DFT results

compound	space group	functional	remark	mixing energy relative to Sr₄AsSbBr₂ and Ba₄AsSbBr₂ in the P2/m structure [meV/atom]
Ba2Sr2AsSbBr2	P2/m	vdW-DF-cx	doubtful: it includes the strain energy of another functional's geometry	17.85